First-principles data

Q: What does HSE06 give for AgTl2GaF6 [P-3m1]?
A: The calculated VBM–CBM gap is 5.04 eV.

Task: estimate the HSE06 result for KFe2IO6 [R3].
Answer: calculated VBM–CBM gap 3.68 eV